We ran r2SCAN+rVV10 on the band of the O-Si stretch of SiH3 bonded to O (mixed with the Si-O stretch of O bonded to Hf and Si; symmetric Hf-O stretch of O bonded to Hf and Si; one mode per cell) at the reacting site after the step Hf-O-H* + SiH3(NiPr2) → Hf-O-SiH3* + HNiPr2 (earlier: HfCl4 binds at O-H and loses Cl as HCl, then H2O replaces the grafted group's Cl with OH, releasing HCl (three times)) on SiO$_{2}$(101) (α-cristobalite, 4.9 single silanols/nm²) (1.6 nm² surface cell) (remark: such values missed their lab check in r2SCAN+rVV10; the product may have lower forms) and found that its harmonic frequency ω is 1075 cm^-1 and its harmonic wavenumber after deuteration (H → D) is 1071 cm^-1. When the band of the wag of AsH2 bonded to Si (one mode per cell) at the reacting site after the step AsH3(g) → AsH2* + H* (at two bonded surface atoms (bare Si and bare Si)) on otherwise H-covered Si(110) (1.3 nm² cell) is calculated with PBEsol (remark: the product may have lower forms), the harmonic frequency ω is 554 cm^-1.